We ran r²SCAN on manganese borohydride in No. 142 and found that its nearest-neighbour bond length d(B–H) is 1.22 angstrom and its nearest-neighbour bond length d(Mn–H) is 2.02 angstrom.

We ran r²SCAN on B₂MnTa in No. 62 and found that its shortest B–B bond length is 1.81 angstrom, its nearest-neighbour bond length d(Mn–B) is 2.09 angstrom and its nearest-neighbour bond length d(Ta–B) is 2.41 angstrom.

We ran r2SCAN+rVV10 on C12H14N2O4SZn in P-1 and found that its nearest-neighbour bond length d(H–O) is 0.98 angstrom, its nearest-neighbour bond length d(H–C) is 1.08 angstrom, its nearest-neighbour bond length d(N–C) is 1.33 angstrom, its shortest C–C bond length is 1.38 angstrom, its nearest-neighbour bond length d(O–S) is 1.53 angstrom and its nearest-neighbour bond length d(Zn–O) is 1.96 angstrom.

We ran r2SCAN+rVV10 on C₄H₁₀Cl₂FeN₂ in No. 15 and found that its nearest-neighbour bond length d(N–H) is 1.03 angstrom, its nearest-neighbour bond length d(H–C) is 1.09 angstrom, its nearest-neighbour bond length d(N–Fe) is 2.17 angstrom and its nearest-neighbour bond length d(H–Cl) is 2.40 angstrom.

When Cu₃Sc₂Zr in No. 123 is calculated with r²SCAN, the nearest-neighbour bond length d(Sc–Cu) is 2.79 angstrom and the nearest-neighbour bond length d(Zr–Cu) is 2.84 angstrom.

When LiSb4F13 in I-4 is calculated with r²SCAN, the nearest-neighbour bond length d(Sb–F) is 1.96 angstrom and the nearest-neighbour bond length d(Li–F) is 2.19 angstrom.

We ran r2SCAN+U+rVV10 on Br₆Cs₂InTi in No. 12 and found that its nearest-neighbour bond length d(Ti–Br) is 2.59 angstrom, its nearest-neighbour bond length d(In–Br) is 3.11 angstrom and its nearest-neighbour bond length d(Cs–Br) is 3.70 angstrom.

When SbSn₅Y₈ in No. 82 is calculated with r²SCAN, the nearest-neighbour bond length d(Y–Sn) is 3.08 angstrom and the nearest-neighbour bond length d(Y–Sb) is 3.10 angstrom.

We ran r²SCAN on Ir2GeSi in Pmn21 and found that its nearest-neighbour bond length d(Ir–Si) is 2.42 angstrom and its nearest-neighbour bond length d(Ir–Ge) is 2.46 angstrom.

When CeO₄Pu₂ in No. 227 is calculated with r2SCAN+U, the nearest-neighbour bond length d(Ce–O) is 2.35 angstrom and the nearest-neighbour bond length d(Pu–O) is 2.39 angstrom.

We ran r²SCAN on K₂O₄SnZn in No. 82 and found that its nearest-neighbour bond length d(Sn–O) is 1.96 angstrom, its nearest-neighbour bond length d(Zn–O) is 1.97 angstrom and its nearest-neighbour bond length d(K–O) is 2.66 angstrom.

We ran r2SCAN+rVV10 on Ag₂Br₈TlZr in No. 10 and found that its nearest-neighbour bond length d(Zr–Br) is 2.63 angstrom, its nearest-neighbour bond length d(Ag–Br) is 2.74 angstrom and its nearest-neighbour bond length d(Tl–Br) is 2.82 angstrom.

We ran r²SCAN on Br₂F₆K₃Sb in No. 12 and found that its nearest-neighbour bond length d(Sb–F) is 1.89 angstrom, its nearest-neighbour bond length d(K–F) is 2.81 angstrom and its nearest-neighbour bond length d(K–Br) is 3.12 angstrom.

When Al₃CoGe₂Ti₃ in No. 189 is calculated with r²SCAN, the nearest-neighbour bond length d(Co–Al) is 2.42 angstrom, the nearest-neighbour bond length d(Al–Ge) is 2.53 angstrom and the nearest-neighbour bond length d(Ti–Co) is 2.55 angstrom.

We ran r2SCAN+rVV10 on Br₁₂Cd₅Hg in No. 12 and found that its nearest-neighbour bond length d(Cd–Br) is 2.78 angstrom and its nearest-neighbour bond length d(Hg–Br) is 2.82 angstrom.

When Bi₂NpRb₂S₆ in No. 12 is calculated with r2SCAN+rVV10, the nearest-neighbour bond length d(Np–S) is 2.70 angstrom, the nearest-neighbour bond length d(Bi–S) is 2.81 angstrom and the nearest-neighbour bond length d(Rb–S) is 3.32 angstrom.

We ran r²SCAN on BaHgO₆Os in No. 5 and found that its nearest-neighbour bond length d(Os–O) is 1.77 angstrom, its nearest-neighbour bond length d(Hg–O) is 1.99 angstrom and its nearest-neighbour bond length d(Ba–O) is 2.54 angstrom.

When Sr3Pd2Cu in Pnma is calculated with r²SCAN, the nearest-neighbour bond length d(Pd–Cu) is 2.56 angstrom and the nearest-neighbour bond length d(Sr–Cu) is 3.11 angstrom.

We ran r²SCAN on MgPt₄Si₃Sr₂ in No. 115 and found that its nearest-neighbour bond length d(Pt–Si) is 2.42 angstrom, its nearest-neighbour bond length d(Mg–Pt) is 2.58 angstrom and its nearest-neighbour bond length d(Sr–Pt) is 3.27 angstrom.

We ran r²SCAN on InLa₄Pd in No. 15 and found that its nearest-neighbour bond length d(La–Pd) is 2.95 angstrom, its shortest La–La bond length is 3.35 angstrom and its nearest-neighbour bond length d(La–In) is 3.36 angstrom.

When As₂O₆PuRb₂ in No. 12 is calculated with r²SCAN, the nearest-neighbour bond length d(As–O) is 1.76 angstrom, the nearest-neighbour bond length d(Pu–O) is 2.23 angstrom and the nearest-neighbour bond length d(Rb–O) is 3.00 angstrom.

When phosphorus pentoxide in No. 43 is calculated with r²SCAN, the nearest-neighbour bond length d(P–O) is 1.45 angstrom.

We ran r²SCAN on AgIr₂Y₄ in No. 166 and found that its nearest-neighbour bond length d(Y–Ir) is 2.89 angstrom and its nearest-neighbour bond length d(Y–Ag) is 3.03 angstrom.

When Br₅Li₂Mn in No. 8 is calculated with r2SCAN+U+rVV10, the nearest-neighbour bond length d(Mn–Br) is 2.46 angstrom and the nearest-neighbour bond length d(Li–Br) is 2.58 angstrom.

When FrO₃Sb in No. 148 is calculated with r2SCAN+rVV10, the nearest-neighbour bond length d(Sb–O) is 2.00 angstrom and the nearest-neighbour bond length d(Fr–O) is 2.81 angstrom.

We ran r²SCAN on Mg2PtGa6 in C2/m and found that its nearest-neighbour bond length d(Pt–Ga) is 2.60 angstrom and its nearest-neighbour bond length d(Mg–Ga) is 3.00 angstrom.

When Ag₅Mg₆Ni in No. 71 is calculated with r²SCAN, the nearest-neighbour bond length d(Mg–Ni) is 2.71 angstrom and the nearest-neighbour bond length d(Mg–Ag) is 2.78 angstrom.

We ran r²SCAN on Al₂Ga₂Y in No. 139 and found that its shortest Ga–Ga bond length is 2.43 angstrom, its nearest-neighbour bond length d(Ga–Al) is 2.58 angstrom and its nearest-neighbour bond length d(Y–Ga) is 3.16 angstrom.

When AlFeNb in No. 74 is calculated with r²SCAN, the shortest Fe–Fe bond length is 2.45 angstrom, the nearest-neighbour bond length d(Fe–Al) is 2.49 angstrom and the nearest-neighbour bond length d(Nb–Al) is 2.90 angstrom.

When Au₅RhZn₆ in No. 71 is calculated with r²SCAN, the nearest-neighbour bond length d(Rh–Zn) is 2.62 angstrom and the nearest-neighbour bond length d(Au–Zn) is 2.67 angstrom.

When BaTe₆Y₄ in No. 63 is calculated with r2SCAN+rVV10, the nearest-neighbour bond length d(Y–Te) is 2.99 angstrom and the nearest-neighbour bond length d(Ba–Te) is 3.40 angstrom.

We ran r2SCAN+rVV10 on Ba₂InSb₂ in No. 36 and found that its nearest-neighbour bond length d(In–Sb) is 2.94 angstrom and its nearest-neighbour bond length d(Ba–Sb) is 3.48 angstrom.